Compound & Case & Method & Remark & Result \\
\hline
third TS of aqueous Si–N bond scission by HF in Si(NHSiH$_3$)F$_2$-NHSiH$_3$ (a molecular model of silicon nitride) & 3 further explicit waters, etchant at 1 mol/L, associative path; at this point: Si-O forms & ωB97M-V/SMD//B3LYP-D4 & - & Si–N(leaving group) Wiberg bond index 0.48; net atomic charge of the silicon centre from intrinsic atomic orbitals 1.93 e; intrinsic atomic orbital (IAO) charge of the departing nitrogen -0.94 e; WBI of the forming Si–O bond 0.09 \\
first intermediate in the aqueous acid hydrolysis of the Si-N bond of Si(OH)$_3$-NHSiH$_3$ (a cluster model of silicon nitride) with H$_3$O⁺ & 4 further explicit waters, etchant at 1 mol/L, associative path; at this point: adduct & ωB97M-V/SMD//B3LYP-D4 & - & Si–N(leaving group) Wiberg bond index 0.43; net atomic charge of the silicon centre from intrinsic atomic orbitals 1.86 e; intrinsic atomic orbital (IAO) charge of the departing nitrogen -0.94 e \\
the first transition state in the aqueous cleavage of the Si-N bond of Si(OH)3-N(CH3)SiH3 (a cluster model of SiCN) by HF2⁻ & 3 further explicit waters, etchant at 1 mol/L, associative path; at this point: Si-F forms & ωB97M-V/SMD//B3LYP-D4 & - & Si–N(leaving group) Wiberg bond index 0.49; net atomic charge of the silicon centre from intrinsic atomic orbitals 1.87 e; intrinsic atomic orbital (IAO) charge of the departing nitrogen -0.81 e; WBI of the forming Si–F bond 0.17 \\
second intermediate in the aqueous cleavage of the Si-N bond of SiF$_3$-NHCH$_3$ (a cluster model of SiCN) by acid hydrolysis with H$_3$O⁺ & 3 further explicit waters, etchant at 1 mol/L, associative path; at this point: adduct & ωB97M-V/SMD//B3LYP-D4 & - & Si–N(leaving group) Wiberg bond index 0.46; net atomic charge of the silicon centre from intrinsic atomic orbitals 2.02 e; intrinsic atomic orbital (IAO) charge of the departing nitrogen -0.63 e; WBI of the newly formed Si–O bond 0.69 \\
sixth transition state in the aqueous cleavage of the Si-N bond of Si(NH2)F2-N(SiH3)2 (a cluster model of silicon nitride) by water (helped by NH3) & 3 further explicit waters, etchant at 1 mol/L, associative path; at this point: H transfer & ωB97M-V/SMD//B3LYP-D4 & - & Si–N(leaving group) Wiberg bond index 0.49; net atomic charge of the silicon centre from intrinsic atomic orbitals 1.85 e; intrinsic atomic orbital (IAO) charge of the departing nitrogen -1.19 e \\
the first intermediate in the aqueous cleavage of the Si-N bond of SiF3-NHSiH3 (a cluster model of silicon nitride) by acid hydrolysis with H3O⁺ & 1 further explicit water, etchant at 1 mol/L, associative path; at this point: adduct & ωB97M-V/SMD//B3LYP-D4 & - & Si–N(leaving group) Wiberg bond index 0.50; net atomic charge of the silicon centre from intrinsic atomic orbitals 2.05 e; intrinsic atomic orbital (IAO) charge of the departing nitrogen -0.94 e; WBI of the newly formed Si–O bond 0.50 \\
first transition state in the aqueous cleavage of the Si-N bond of Si(NH2)F2-NHSiH3 (a cluster model of silicon nitride) by F⁻ with NH4⁺ & 3 further explicit waters, etchant at 1 mol/L, its parts already together, associative path; at this point: Si-F forms & ωB97M-V/SMD//B3LYP-D4 & the vibrations don't confirm a saddle & Si–N(leaving group) Wiberg bond index 0.81; net atomic charge of the silicon centre from intrinsic atomic orbitals 1.95 e; intrinsic atomic orbital (IAO) charge of the departing nitrogen -1.20 e; WBI of the forming Si–F bond 0.07 \\
second intermediate of Si–N bond scission in Si(CH$_3$)(NH$_2$)$_2$–NHSiH$_3$ (SiCN cluster model) by HF$_2$⁻ plus NH$_4$⁺ in aqueous solution & 3 further explicit waters, etchant at 1 mol/L, its parts already together, associative path; at this point: adduct & ωB97M-V/SMD//B3LYP-D4 & - & Si–N(leaving group) Wiberg bond index 0.82; net atomic charge of the silicon centre from intrinsic atomic orbitals 1.72 e; intrinsic atomic orbital (IAO) charge of the departing nitrogen -1.16 e; WBI of the newly formed Si–F bond 0.47 \\
third transition state in the aqueous cleavage of the Si-N bond of Si(NHSiH3)2(NH2)-NHSiH3 (a cluster model of silicon nitride) by H3PO4 with H3O⁺ & 3 further explicit waters, etchant at 1 mol/L, its parts already together, associative path; at this point: Si-N breaks & ωB97M-V/SMD//B3LYP-D4 & - & Si–N(leaving group) Wiberg bond index 0.15; net atomic charge of the silicon centre from intrinsic atomic orbitals 1.79 e; intrinsic atomic orbital (IAO) charge of the departing nitrogen -0.98 e \\
the first intermediate in the aqueous cleavage of the Si-N bond of Si(NH2)3-NH2 (a cluster model of silicon nitride) by OH⁻ & 2 further explicit waters, etchant at 1 mol/L, associative path; at this point: adduct & ωB97M-V/SMD//B3LYP-D4 & - & Si–N(leaving group) Wiberg bond index 0.65; net atomic charge of the silicon centre from intrinsic atomic orbitals 1.69 e; intrinsic atomic orbital (IAO) charge of the departing nitrogen -1.00 e; WBI of the newly formed Si–O bond 0.51 \\
the third transition state in the aqueous cleavage of the Si-N bond of Si(OH)-NH at a corner of the cage Si4(NH)6, whose other corners bear H (a cluster model of silicon nitride) by H3PO4 & 3 further explicit waters, etchant at 1 mol/L, associative path; at this point: Si-N breaks & ωB97M-V/SMD//B3LYP-D4 & - & Si–N(leaving group) Wiberg bond index 0.20; net atomic charge of the silicon centre from intrinsic atomic orbitals 1.81 e; intrinsic atomic orbital (IAO) charge of the departing nitrogen -0.99 e \\